First-principles data

formula & space group & method & result \\
\hline
Li3FeIn2O6 & C2/m & r²SCAN+U & density-of-states mass of conduction electrons 7.2 m0; effective density of states at the conduction band edge at 300 K 4.9e+20 cm⁻³; gap to the next-higher conduction band in the same spin channel 0.02 eV; m_h* 4.2 m0; effective hole mass for density of states calculations 5.6 m0; valence-band effective DOS at 300 K 3.3e+20 cm⁻³ \\
Ca₂CoTaO₆ & P2₁/m, no. 11 & r²SCAN+U & density-of-states mass of conduction electrons 29 m0; effective density of states at the conduction band edge at 300 K 4e+21 cm⁻³; gap to the next-higher conduction band in the same spin channel 0.00 eV; m_h* 1.8 m0; effective hole mass for density of states calculations 6.2 m0; valence-band effective DOS at 300 K 3.8e+20 cm⁻³ \\
C₁₈H₄₈Si₄Sn & R3, no. 146 & r²SCAN+rVV10 & density-of-states mass of conduction electrons 0.96 m0; effective density of states at the conduction band edge at 300 K 2.3e+19 cm⁻³; energy offset of the second conduction band from the first 0.55 eV; m_h* 28 m0; effective hole mass for density of states calculations 14 m0; valence-band effective DOS at 300 K 1.3e+21 cm⁻³ \\
InSb₃F₁₈ & P3̄c1, no. 165 & r²SCAN+rVV10 & density-of-states mass of conduction electrons 0.75 m0; effective density of states at the conduction band edge at 300 K 1.6e+19 cm⁻³; energy offset of the second conduction band from the first 1.20 eV; m_h* 16 m0; effective hole mass for density of states calculations 17 m0; valence-band effective DOS at 300 K 1.7e+21 cm⁻³ \\
BaInF5 & Immm & r²SCAN & density-of-states mass of conduction electrons 0.62 m0; effective density of states at the conduction band edge at 300 K 1.2e+19 cm⁻³; energy offset of the second conduction band from the first 2.91 eV; m_h* 1.5 m0; effective hole mass for density of states calculations 5.7 m0; valence-band effective DOS at 300 K 3.4e+20 cm⁻³ \\
MgS2O7 & P-1 & r²SCAN & density-of-states mass of conduction electrons 0.63 m0; effective density of states at the conduction band edge at 300 K 1.3e+19 cm⁻³; energy offset of the second conduction band from the first 0.91 eV; m_h* 15 m0; effective hole mass for density of states calculations 13 m0; valence-band effective DOS at 300 K 1.1e+21 cm⁻³ \\
Ag₈GeS₆ & Pmn2₁, no. 31 & r²SCAN & density-of-states mass of conduction electrons 0.14 m0; effective density of states at the conduction band edge at 300 K 1.3e+18 cm⁻³; energy offset of the second conduction band from the first 1.13 eV; m_h* 1.8 m0; effective hole mass for density of states calculations 3.1 m0; valence-band effective DOS at 300 K 1.4e+20 cm⁻³ \\
cubic CsCaBr₃ & - & r²SCAN+rVV10 & density-of-states mass of conduction electrons 0.46 m0; effective density of states at the conduction band edge at 300 K 7.7e+18 cm⁻³; energy offset of the second conduction band from the first 0.01 eV; m_h* 1.8 m0; effective hole mass for density of states calculations 7.0 m0; valence-band effective DOS at 300 K 4.6e+20 cm⁻³ \\
(NH4)2Co(H2P2O7)2·2H2O & P-1 & r²SCAN+U+rVV10 & density-of-states mass of conduction electrons 16 m0; effective density of states at the conduction band edge at 300 K 1.5e+21 cm⁻³; gap to the next-higher conduction band in the same spin channel 0.83 eV; energy separation to the opposite-spin conduction band minimum 0.82 eV; effective hole mass for density of states calculations 13 m0; valence-band effective DOS at 300 K 1.2e+21 cm⁻³ \\
Bi₂TiO₅ & Cmcm, no. 63 & r²SCAN & density-of-states mass of conduction electrons 0.96 m0; effective density of states at the conduction band edge at 300 K 2.4e+19 cm⁻³; energy offset of the second conduction band from the first 0.81 eV; m_h* 1.1 m0; effective hole mass for density of states calculations 1.7 m0; valence-band effective DOS at 300 K 5.4e+19 cm⁻³ \\
In₂SnBr₆ & R3, no. 146 & r²SCAN+rVV10 & density-of-states mass of conduction electrons 0.80 m0; effective density of states at the conduction band edge at 300 K 1.8e+19 cm⁻³; energy offset of the second conduction band from the first 1.45 eV; m_h* 2.4 m0; effective hole mass for density of states calculations 5.6 m0; valence-band effective DOS at 300 K 3.4e+20 cm⁻³ \\
Li3PtIn3O8 & R-3m & r²SCAN & density-of-states mass of conduction electrons 0.58 m0; effective density of states at the conduction band edge at 300 K 1.1e+19 cm⁻³; energy offset of the second conduction band from the first 1.09 eV; m_h* 6.1 m0; effective hole mass for density of states calculations 8.5 m0; valence-band effective DOS at 300 K 6.2e+20 cm⁻³ \\
AgPdO2 & Pmna & r²SCAN & density-of-states mass of conduction electrons 4.4 m0; effective density of states at the conduction band edge at 300 K 2.3e+20 cm⁻³; gap to the next-higher conduction band in the same spin channel 0.00 eV; m_h* 1.4 m0; effective hole mass for density of states calculations 4.0 m0; valence-band effective DOS at 300 K 2e+20 cm⁻³ \\
C₇H₆F₂ & P2₁/c, no. 14 & r²SCAN+rVV10 & density-of-states mass of conduction electrons 2.9 m0; effective density of states at the conduction band edge at 300 K 1.3e+20 cm⁻³; energy offset of the second conduction band from the first 0.00 eV; m_h* 7.1 m0; effective hole mass for density of states calculations 9.5 m0; valence-band effective DOS at 300 K 7.3e+20 cm⁻³ \\
C₁₄H₁₁Cl₂N & P2₁, no. 4 & r²SCAN+rVV10 & density-of-states mass of conduction electrons 7.1 m0; effective density of states at the conduction band edge at 300 K 4.7e+20 cm⁻³; energy offset of the second conduction band from the first 0.00 eV; m_h* 4.9 m0; effective hole mass for density of states calculations 11 m0; valence-band effective DOS at 300 K 9.2e+20 cm⁻³ \\
hexagonal Pr(OH)₃ & - & r²SCAN & density-of-states mass of conduction electrons 0.59 m0; effective density of states at the conduction band edge at 300 K 1.1e+19 cm⁻³; energy offset of the second conduction band from the first 1.54 eV; m_h* 1.4 m0; effective hole mass for density of states calculations 1.5 m0; valence-band effective DOS at 300 K 4.8e+19 cm⁻³ \\
CuP₃O₈ & C2/m, no. 12 & r²SCAN & density-of-states mass of conduction electrons 0.67 m0; effective density of states at the conduction band edge at 300 K 1.4e+19 cm⁻³; energy offset of the second conduction band from the first 1.73 eV; m_h* 18 m0; effective hole mass for density of states calculations 21 m0; valence-band effective DOS at 300 K 2.5e+21 cm⁻³ \\
Rb₂KU₂O₇ & Cmcm, no. 63 & r²SCAN+U & density-of-states mass of conduction electrons 32 m0; effective density of states at the conduction band edge at 300 K 4.5e+21 cm⁻³; gap to the next-higher conduction band in the same spin channel 0.00 eV; energy separation to the opposite-spin conduction band minimum 0.04 eV; effective hole mass for density of states calculations 29 m0; valence-band effective DOS at 300 K 4e+21 cm⁻³ \\
C₂₄H₃₂O₅ & P1, no. 1 & r²SCAN+rVV10 & density-of-states mass of conduction electrons 6.8 m0; effective density of states at the conduction band edge at 300 K 4.5e+20 cm⁻³; energy offset of the second conduction band from the first 0.53 eV; m_h* 24 m0; effective hole mass for density of states calculations 11 m0; valence-band effective DOS at 300 K 9.1e+20 cm⁻³ \\
B₂CS & I4̄2d, no. 122 & r²SCAN & density-of-states mass of conduction electrons 0.93 m0; effective density of states at the conduction band edge at 300 K 2.3e+19 cm⁻³; energy offset of the second conduction band from the first 0.67 eV; m_h* 0.37 m0; effective hole mass for density of states calculations 0.86 m0; valence-band effective DOS at 300 K 2e+19 cm⁻³ \\
Sn4Se3S & Pmn21 & r²SCAN+rVV10 & density-of-states mass of conduction electrons 0.74 m0; effective density of states at the conduction band edge at 300 K 1.6e+19 cm⁻³; energy offset of the second conduction band from the first 0.00 eV; m_h* 0.27 m0; effective hole mass for density of states calculations 1.4 m0; valence-band effective DOS at 300 K 4e+19 cm⁻³ \\
Na₃PdGa₃O₈ & R3̄m, no. 166 & r²SCAN & density-of-states mass of conduction electrons 2.2 m0; effective density of states at the conduction band edge at 300 K 8.1e+19 cm⁻³; energy offset of the second conduction band from the first 0.74 eV; m_h* 2.7 m0; effective hole mass for density of states calculations 8.0 m0; valence-band effective DOS at 300 K 5.7e+20 cm⁻³ \\
Y₂Pd₂O₇ & Fd3̄m, no. 227 & r²SCAN & density-of-states mass of conduction electrons 1.8 m0; effective density of states at the conduction band edge at 300 K 6.3e+19 cm⁻³; energy offset of the second conduction band from the first 0.00 eV; m_h* 2.1 m0; effective hole mass for density of states calculations 6.3 m0; valence-band effective DOS at 300 K 3.9e+20 cm⁻³ \\
BaCeCl₅ & C2/c, no. 15 & r²SCAN+U & density-of-states mass of conduction electrons 18 m0; effective density of states at the conduction band edge at 300 K 2e+21 cm⁻³; gap to the next-higher conduction band in the same spin channel 0.00 eV; energy separation to the opposite-spin conduction band minimum 0.87 eV; effective hole mass for density of states calculations 17 m0; valence-band effective DOS at 300 K 1.7e+21 cm⁻³ \\